We ran r²SCAN+U on Mg2Mo3O8 (magnesium molybdenum oxide) (space group P63mc, no. 186) and found that its 1D u_rms(Mg) at 0 K is 0.048 Å, its 1D u_rms(Mo) at 0 K is 0.029 Å and its 1D u_rms(O) at 0 K is 0.051 Å.